PON in Cc / r²SCAN / ρ: 2.92 g/cm³ / cohesive energy: 4.93 eV/atom
CaPtC2N2 in R-3m / r²SCAN / ρ: 4.79 g/cm³ / ΔE vs. competing phases: 318 meV per atom / cohesive energy: 5.79 eV/atom / density of states at the Fermi level: 0.09 per eV per atom
K2CoH7 in Imm2 / r²SCAN / ρ: 1.83 g/cm³ / ΔE vs. competing phases: -8 meV per atom / cohesive energy: 2.50 eV/atom
alpha-PtTi / r²SCAN / ρ: 13.07 g/cm³
Os3Zr5O in P63/mcm / r²SCAN / ρ: 11.26 g/cm³ / cohesive energy: 7.14 eV/atom / density of states at the Fermi level: 0.898 per eV per atom
CaNi4Zn in F-43m / PBEsol / ρ: 7.18 g/cm³ / density of states at the Fermi level: 1.28 per eV per atom
CsSn in C2/c / r²SCAN / ρ: 4.23 g/cm³ / ΔE vs. competing phases: 7 meV per atom / cohesive energy: 2.38 eV/atom
LiNiO2 in C2/m / r2SCAN+U / ρ: 4.85 g/cm³ / ΔE vs. competing phases: 21 meV per atom / density of states at the Fermi level: 0.23 per eV per atom; vs measured: LiNiO2 (R-3m): density = 4.78 g/cm³
Cr2Rb9P4H5 in C2/m / r2SCAN+rVV10 / ρ: 2.62 g/cm³ / ΔE vs. competing phases: 115 meV per atom / cohesive energy: 2.32 eV/atom / density of states at the Fermi level: 0.21 per eV per atom
Bi4Pb2Ni in I4/mmm / r²SCAN / ρ: 9.17 g/cm³ / ΔE vs. competing phases: 60 meV per atom / cohesive energy: 2.71 eV/atom / density of states at the Fermi level: 0.23 per eV per atom
PtPoI8 in C2 / r2SCAN+rVV10 / ρ: 6.03 g/cm³ / ΔE vs. competing phases: 29 meV per atom / cohesive energy: 2.19 eV/atom
SrBa2LiN in Cmcm / r2SCAN+rVV10 / ρ: 3.34 g/cm³ / cohesive energy: 2.96 eV/atom